Calculated properties

amorphous InGaZnO₄ quenched at 3 K/ps, In atom (bonded to 6 O; 3.60 Å from the defect) at an O vacancy (charge 0; the missing O was bonded to 1 In, 1 Ga and 2 Zn; nearest metals Ga at 1.6 Å, Zn at 1.9 Å, Zn at 2.5 Å, In at 2.5 Å and Ga at 3.5 Å); LAK on r2SCAN geometries (remark: such values missed their lab check, which had only other elements; a learned potential made the glass); quadrupole coupling constant C_Q of ¹¹⁵In -131 MHz
In-Ga-Zn oxide (amorphous, 3:1:1 metal atomic ratio), In atom (bonded to 6 O; 3.00 Å from the defect) at interstitial H (charge -1; as a hydroxyl; nearest metals Ga at 2.5 Å, In at 2.7 Å, In at 3.0 Å, In at 3.0 Å and In at 3.3 Å); HSE06 on r2SCAN geometries (remark: such values missed their lab check, which had only other elements; a learned potential made the glass; it may ionize in a larger cell; metals trap two of the electrons, and in HSE06 such forms are almost never as stable as charge +1; includes a lasting rearrangement of the glass; the sign means little, as η is near 1); quadrupole coupling constant C_Q of ¹¹⁵In 193 MHz
In-Ga-Zn oxide (amorphous, 2:1:1 metal atomic ratio), In atom (bonded to 6 O at 2.12 to 2.48 Å), quenched, defect-free, sample ID 3; HSE06 on r2SCAN geometries (remark: such values missed their lab check, which had only other elements; a learned potential made the glass); quadrupole coupling constant C_Q of ¹¹⁵In 162 MHz
amorphous In-Ga-Zn oxide (In:Ga:Zn = 10:1:1), In atom (bonded to 6 O at 2.15 to 2.26 Å), defect-free, quenched sample 1; DFT-r2SCAN (remark: such values missed their lab check, which had only other elements; a learned potential made the glass; the sign means little, as η is near 1); quadrupole coupling constant C_Q of ¹¹⁵In -113 MHz; EFG tensor asymmetry 0.98